compound  symmetry  system  method  result
Mo2Se3Te  Imm2  -1.5% equibiaxial strain in (010)  r2SCAN+D3(BJ)  a-axis length 3.309 Å; length of lattice vector b 26.92 Å; lattice parameter c 5.723 Å; mass density 7.250 g/cm³; average nearest-neighbor distance 2.549 Å; distance from selenium to the closest atom in its first coordination shell 2.512 Å
AuSi2N3  Cmc21  +1.2% biaxial strain in the (100) plane  DFT-PBEsol  conduction-band effective mass 1.15 m_0